According to a mean-field microkinetic model on optB88-vdW//rev-vdW-DF2 (worse than guessing on published processes), thermal (plasma-free) ALD of Ru on Ru(0001), Ru(Me-amd)2(CO)<sub>2</sub> + HCOOH chemistry (doses: 10 Pa for 2 s then 100 Pa for 10 s, with 5 s purges, Me-amd: N,N'-dimethylacetamidinate) (remark: this model missed its lab check; the precursor already loosens a ligand as it lands; the model has no sink for the precursor's carbon, so any that stays limits growth; no growth of Ru, with solid C favoured; that may be false, as this functional puts deposition too far uphill) has a net Ru growth per cycle (200 °C) of 0.093 atoms/nm².